First-principles data

We ran r2SCAN on trigonal RbFeO6I (space group P312, #149) (at 5 GPa) and found that its onset of strong absorption (10 per μm) is 2.717 eV and its refractive index at 589 nm is 2.346.